r2SCAN meta-GGA gives a film, in (100) orientation, of CuCaP2 (around 10 Å in thickness, indices relative to the ordered structure's axes, outermost Ca exchanged for La) a theoretical band gap of 0.0 eV.
HSEsol predicts that a Vac_Sc^0 center in Sc2La2Ge2N (#139) (35 atoms per supercell) has a density of states within about 0.4 eV of the Fermi level of 0.359 states/eV per atom.